Calculated properties

At the ωB97X-D3(BJ) level, the gas-phase ligand exchange VOCl3 + AlH(CH3)2 → VH(O)Cl2 + Al(CH3)2Cl shows a length of the new vanadium–hydrogen bond in the first reaction product of 1.59 Å, a Mayer bond index for the V-H bond formed in the first product of 0.93, a Hirshfeld partial charge on the V atom of the first product of 0.46 e, a new Al–Cl bond length in the second product of 2.11 Å, a Mayer bond order of the new Al-Cl bond in the second product of 1.14 and a Hirshfeld charge at the Al center of the second product of 0.58 e.